DFT results

tetragonal Ti2PbSrO6 (space group No. 121), +1.5% biaxial strain in the (001) plane by PET-OMAD-S (machine-learned potential) (remark: doubtful) → ΔE vs. the undeformed cell 4.512 meV/atom, mean in-plane stress σ∥ (positive = tensile) 4.297 GPa
hexagonal Na6PBi (space group No. 187), +0.75% biaxial strain in the (0001) plane by PBEsol → ΔE vs. the undeformed cell 0.281 meV/atom, mean in-plane stress σ∥ (positive = tensile) 0.427 GPa
orthorhombic W2TeO9 (space group No. 65), -2.4% uniaxial strain along [100] by PBE → ΔE vs. the undeformed cell 9.864 meV/atom, uniaxial stress (tension positive) -8.764 GPa
W2MoO9 (space group Cmmm), +1.6% biaxial strain in the (001) plane by PW91 → ΔE vs. the undeformed cell 10.38 meV/atom, mean in-plane stress σ∥ (positive = tensile) 6.590 GPa
monoclinic SiGe2N4 (space group No. 11), +1.5% biaxial strain in the (001) plane, other dimensions held by r²SCAN (remark: doubtful) → ΔE vs. the undeformed cell 7.670 meV/atom
cubic WLi2O4 (space group No. 227), -1.2% biaxial strain in the (001) plane by optB88-vdW → ΔE vs. the undeformed cell 1.062 meV/atom, mean in-plane stress σ∥ (positive = tensile) -1.421 GPa
trigonal HfRbCsF6 (space group No. 156), +3% uniaxial strain along [11-20], other dimensions held by PBE → ΔE vs. the undeformed cell 1.779 meV/atom, uniaxial stress (tension positive) 0.892 GPa
tetragonal Cd2SSe (space group No. 115), +1% uniaxial strain along [100] by PBE → ΔE vs. the undeformed cell 0.311 meV/atom, uniaxial stress (tension positive) 0.452 GPa
tetragonal MgCaF4 (space group No. 123), +1% biaxial strain in the (100) plane by PBE → ΔE vs. the undeformed cell 0.768 meV/atom, mean in-plane stress σ∥ (positive = tensile) 1.409 GPa
CuPt-ordered Ga2PAs, +1.5% uniaxial strain along [11-20], other dimensions held by MACE-MPA-0+D3(BJ) (machine-learned potential) → ΔE vs. the undeformed cell 2.109 meV/atom, uniaxial stress (tension positive) 2.069 GPa
rhombohedral ZnCd4Se4Te (space group No. 160), +2% uniaxial strain along [0001], other dimensions held by MACE-MPA-0+D3(BJ) (machine-learned potential) → ΔE vs. the undeformed cell 2.688 meV/atom, uniaxial stress (tension positive) 1.483 GPa
W4S5Se3 (space group Pm), +2% biaxial strain in the (001) plane by PET-OMat-S+D3(BJ) (machine-learned potential) → ΔE vs. the undeformed cell 11.12 meV/atom, mean in-plane stress σ∥ (positive = tensile) 4.686 GPa
trigonal PtHfS2Se2 (space group No. 156), -1% uniaxial strain along [1-100] by PBE+D3(BJ) → ΔE vs. the undeformed cell 0.899 meV/atom, uniaxial stress (tension positive) -1.288 GPa
GaAl2Sb3 (space group P3m1), +2.4% uniaxial strain along [0001], other dimensions held by PET-OMAD-S (machine-learned potential) → ΔE vs. the undeformed cell 4.914 meV/atom, uniaxial stress (tension positive) 2.271 GPa
brownmillerite-type In2Sr2O5, +1.6% uniaxial strain along [100], other dimensions held by MACE-MPA-0 (machine-learned potential) → ΔE vs. the undeformed cell 1.688 meV/atom, uniaxial stress (tension positive) 2.075 GPa
CdTe, +3% shear strain between [110] and [001] by Stillinger-Weber (force field) → ΔE vs. the undeformed cell 1.714 meV/atom, shearing stress 0.531 GPa
wurtzite GaP (space group No. 186), +3% biaxial strain in the (0001) plane by GFN1-xTB (tight binding) → ΔE vs. the undeformed cell 18.37 meV/atom, mean in-plane stress σ∥ (positive = tensile) 4.123 GPa
rutile TiO2, +2.25% biaxial strain in the (001) plane, other dimensions held by WC → ΔE vs. the undeformed cell 14.74 meV/atom, mean in-plane stress σ∥ (positive = tensile) 9.466 GPa
delta-WC, +1.5% biaxial strain in the (0001) plane by PET-OMAD-S (machine-learned potential) → ΔE vs. the undeformed cell 10.42 meV/atom, mean in-plane stress σ∥ (positive = tensile) 10.56 GPa
BiSbTe3, two-dimensional (2D) nanosheet, +4.5% biaxial strain in its plane by LDA → ΔE vs. the undeformed cell 27.92 meV/atom, average in-plane stress σ2D (+ tensile, − compressive) 2.916 N/m
tetragonal Ti2HfSr3O9 (space group No. 123), +1% biaxial strain in the (100) plane, other dimensions held by SevenNet-0 (machine-learned potential) → ΔE vs. the undeformed cell 3.135 meV/atom, mean in-plane stress σ∥ (positive = tensile) 3.782 GPa
monoclinic Zn3CdO4 (space group No. 8), +2.4% biaxial strain in the (001) plane by PBEsol → ΔE vs. the undeformed cell 5.493 meV/atom, mean in-plane stress σ∥ (positive = tensile) 3.212 GPa
Ba2ZrSnO6 (space group P4/mmm), +1% uniaxial strain along [100] by PBEsol → ΔE vs. the undeformed cell 1.044 meV/atom, uniaxial stress (tension positive) 2.534 GPa
trigonal Mo2SSe3 (space group No. 156), +1.5% biaxial strain in the (0001) plane by SevenNet-0+D3(BJ) (machine-learned potential) → ΔE vs. the undeformed cell 5.818 meV/atom, mean in-plane stress σ∥ (positive = tensile) 3.166 GPa